{"formula": "gaseous Mg(EtCp)(NH2)", "case": "name: amido(ethylcyclopentadienyl)magnesium", "xc": "CCSD(T)//ωB97X-D3(BJ)", "remark": "not checked against measurements", "IE_v [eV]": 8.25, "adiabatic ionisation energy [eV]": 8.04}
{"formula": "gaseous WO2(NEt2)2", "case": "name: bis(diethylamido)dioxotungsten", "xc": "PBE0-D3(BJ)//ωB97X-D3(BJ)", "remark": "not checked against measurements", "IE_v [eV]": 7.88, "adiabatic ionisation energy [eV]": 7.74, "EA_adiab [eV]": 0.46, "vertical detachment energy of the anion [eV]": 1.51}
{"formula": "gaseous Cu(acac)(NMe3)", "case": "name: (acetylacetonato)(trimethylamine)copper", "xc": "PBE0-D3(BJ)//ωB97X-D3(BJ)", "remark": "not checked against measurements; the double hybrid and the other functionals disagree", "IE_v [eV]": 6.52, "adiabatic ionisation energy [eV]": 6.12}
{"formula": "gaseous W(CO)5(NMe3)", "case": "name: pentacarbonyl(trimethylamine)tungsten", "xc": "r²SCAN-D4//ωB97X-D3(BJ)", "remark": "not checked against measurements", "IE_v [eV]": 7.67, "adiabatic ionisation energy [eV]": 7.61, "vertical electron affinity (VEA) [eV]": 0.55, "EA_adiab [eV]": 1.03, "vertical detachment energy of the anion [eV]": 1.29}
{"formula": "gaseous Zr(OMe)4(OMe2)", "case": "name: (dimethyl ether)tetramethoxozirconium", "xc": "PBE0-D3(BJ)//ωB97X-D3(BJ)", "remark": "not checked against measurements", "IE_v [eV]": 8.69, "adiabatic ionisation energy [eV]": 7.91, "AEA to a weakly bound anionic complex of fragments [eV]": 1.06, "vertical electron detachment energy of the weakly bound anionic fragment complex [eV]": 2.86}
{"formula": "gaseous LaH(iPr)2", "case": "name: hydridodiisopropyllanthanum", "xc": "B2GP-PLYP-D3(BJ)//ωB97X-D3(BJ)", "remark": "not checked against measurements", "IE_v [eV]": 7.02, "adiabatic ionisation energy [eV]": 6.38, "vertical electron affinity (VEA) [eV]": 0.12, "electron affinity (adiabatic, anion rearranged) [eV]": 0.38, "anion vertical detachment energy (after anion rearrangement) [eV]": 0.56}
{"formula": "gaseous AsCl2(hmds)", "case": "name: (bis(trimethylsilyl)amino)dichloroarsine", "xc": "ωB97M-V//ωB97X-D3(BJ)", "remark": "not checked against measurements", "IE_v [eV]": 9.23, "adiabatic ionisation energy [eV]": 8.59, "EA_adiab [eV]": 1.67, "vertical detachment energy of the anion [eV]": 3.57}
{"formula": "gaseous V(OH)(OEt)3", "case": "name: triethoxo(hydroxo)vanadium", "xc": "PBE0-D3(BJ)//ωB97X-D3(BJ)", "remark": "not checked against measurements", "IE_v [eV]": 7.56, "adiabatic ionisation energy [eV]": 6.82, "vertical electron affinity (VEA) [eV]": 0.34, "EA_adiab [eV]": 1.26, "vertical detachment energy of the anion [eV]": 1.98}
{"formula": "gaseous Nb(OMe)3", "case": "name: trimethoxoniobium", "xc": "CCSD(T)//ωB97X-D3(BJ)", "remark": "not checked against measurements", "IE_v [eV]": 5.82, "adiabatic ionisation energy [eV]": 5.73}
{"formula": "gaseous V(NCO)4", "case": "name: tetrakis(isocyanato)vanadium", "xc": "ωB97M-V//ωB97X-D3(BJ)", "remark": "not checked against measurements; far from the other functionals", "IE_v [eV]": 9.23, "EA_adiab [eV]": 4.39, "vertical detachment energy of the anion [eV]": 5.08}
{"formula": "gaseous AlCl3(py)", "case": "name: trichloro(pyridine)aluminium", "xc": "CCSD(T)//ωB97X-D3(BJ)", "remark": "not checked against measurements", "IE_v [eV]": 10.75, "adiabatic ionisation energy [eV]": 9.94, "vertical electron affinity (VEA) [eV]": 0.85, "EA_adiab [eV]": 1.37, "vertical detachment energy of the anion [eV]": 1.65}
{"formula": "gaseous MgCp(OtBu)", "case": "name: (tert-butoxo)(cyclopentadienyl)magnesium", "xc": "PBE0-D3(BJ)//ωB97X-D3(BJ)", "remark": "not checked against measurements", "IE_v [eV]": 8.29, "adiabatic ionisation energy [eV]": 8.16}
{"formula": "gaseous Ru(CO)2(tBu-dad)", "case": "name: dicarbonyl(1,4-di-tert-butyl-1,4-diazabutadiene)ruthenium", "xc": "PBE0-D3(BJ)//ωB97X-D3(BJ)", "remark": "not checked against measurements; a ground state's spin is unsure", "IE_v [eV]": 6.01, "adiabatic ionisation energy [eV]": 5.80, "vertical electron affinity (VEA) [eV]": 1.50, "EA_adiab [eV]": 1.70}
{"formula": "gaseous Ti(CH2tBu)Cl3", "case": "name: trichloro(neopentyl)titanium", "xc": "B2GP-PLYP-D3(BJ)//ωB97X-D3(BJ)", "remark": "not checked against measurements", "IE_v [eV]": 9.70, "vertical electron affinity (VEA) [eV]": 1.59, "EA_adiab [eV]": 2.11, "vertical detachment energy of the anion [eV]": 2.49}
{"formula": "gaseous Mn(MeCp)(CO)", "case": "name: carbonyl(methylcyclopentadienyl)manganese", "xc": "CCSD(T)//ωB97X-D3(BJ)", "remark": "not checked against measurements; spin-contaminated", "IE_v [eV]": 6.34, "vertical electron affinity (VEA) [eV]": 0.20, "EA_adiab [eV]": 0.67, "vertical detachment energy of the anion [eV]": 0.90}